DFT results

crystal & case & theory & closest silicon–tellurium distance, charge state +2 [Å] & Si displacement from the ideal lattice site, charge state +2 [Å] & closest silicon–tellurium distance, charge state +1 [Å] & Si displacement from the ideal lattice site, charge state +1 [Å] \\
\hline
zinc-blende cadmium(II) telluride & Si replacing Cd ($\mathrm{Si_{Cd}}$) & DFT-HSE06 & 2.56 & 0.01 & 2.65 & 0.12 \\